Calculated properties

Within LAK on r²SCAN geometries, the 24 Ga atoms in a-InGaZnO4 (low density, 5.24 g/cc) (sample 8, generated by quenching, no defect introduced) (remark: such values missed their lab check; a learned potential made the glass) is found to have a site-averaged absolute value of C_Q for ⁷¹Ga (all Ga sites) of 13.9 MHz and an average magnitude of C_Q(⁷¹Ga) for the 23 Ga atoms bonded to 4 O of 14.1 MHz.

Within r2SCAN, the 36 Ga atoms in amorphous In-Ga oxide (In:Ga = 1:1) (defect-free, quenched sample 3) (remark: such values missed their lab check; a learned potential made the glass) is found to have a site-averaged absolute value of C_Q for ⁷¹Ga (all Ga sites) of 15.7 MHz, an average magnitude of C_Q(⁷¹Ga) for the 23 Ga atoms bonded to 4 O of 14.9 MHz and an average magnitude of C_Q(⁷¹Ga) for the 11 Ga atoms bonded to 5 O of 15.9 MHz.

Within r2SCAN, the 28 Ga atoms in amorphous In-Ga-Zn-O (In:Ga:Zn = 2:2:1) (sample 1, generated by quenching, no defect introduced) (remark: such values missed their lab check; a learned potential made the glass) is found to have a site-averaged absolute value of C_Q for ⁷¹Ga (all Ga sites) of 16.7 MHz, an average magnitude of C_Q(⁷¹Ga) for the 21 Ga atoms bonded to 4 O of 16.5 MHz and an average magnitude of C_Q(⁷¹Ga) for the 7 Ga atoms bonded to 5 O of 17.5 MHz.

Within HSE06 on r²SCAN geometries, the 14 Ga atoms in amorphous In-Ga-Zn-O (In:Ga:Zn = 3:1:1) (sample 2, generated by quenching, no defect introduced) (remark: such values missed their lab check; a learned potential made the glass) is found to have a site-averaged absolute value of C_Q for ⁷¹Ga (all Ga sites) of 16.3 MHz, an average magnitude of C_Q(⁷¹Ga) for the 7 Ga atoms bonded to 4 O of 19.9 MHz and an average magnitude of C_Q(⁷¹Ga) for the 7 Ga atoms bonded to 5 O of 12.6 MHz.